PBEsol+U predicts that BaV3(BO3)4 (space group P1) (remark: without LO-TO splitting) has a highest-frequency Γ mode without LO–TO splitting of 1330 cm^-1.
r²SCAN gives azurite Cu3(CO3)2(OH)2 (at T = 300 K) a frequency at which the normalised accumulated lattice thermal conductivity reaches 50% of 48 cm^-1 and a frequency at which the normalised accumulated lattice thermal conductivity reaches 90% of 123 cm^-1.